First-principles data

Crystal	Symmetry	System	Theory	Remark	Result	experimental value
ruthenium aluminum silicide Ru2AlSi	P4/mmm	(110) facet, d_slab = 4.1 Å	GGA-PBEsol	-	surface energy 2.54 J/m2	-
gray tin (Sn)	-	Mo_{Sn}, substituted fraction x = 1/32	HSE	doubtful: it includes the strain energy of another functional's geometry	substitution energy 3.23 eV	-
yttrium platinum phosphide YPtP	P-6m2	Hf_{Y}, substituted fraction x = 1/12	SevenNet-0 (machine-learned potential)	-	substitution energy 0.93 eV	-
Cu2ZnSiSe4	Fmm2	-	GGA-PBEsol	-	calculated band gap 0.38 eV	Cu2ZnSiSe4 (wurtz-stannite, Pmn21): band gap 2.2 eV (indirect, E parallel to c, extrapolated to 0 K)
niobium chromium phosphide NbCrP	P31m	As_{P} (next to 6 Cr and 3 Nb), substituted fraction x = 1/9	AM05	doubtful: it includes the strain energy of another functional's geometry	substitution energy 1.39 eV	-
keatite (SiO2)	P43212	-	HSE	-	calculated widest gap near the Fermi level 7.555 eV; calculated gap between filled and empty levels 7.555 eV	SiO2 (phase not stated): band gap 9.0 eV (300 K)
intermetallic Zr4NiSn	P4/mcc	Cd_{Sn}, substituted fraction x = 1/4	mBEEF	-	density of states within about 0.4 eV of the Fermi level 1.229 states/eV per atom	-
intermetallic V3W	Fm-3m	neutral v_{V} (next to 8 V), 32-atom simulation cell, W-rich chemical potentials	GGA-PBEsol	-	formation energy 3.10 eV	-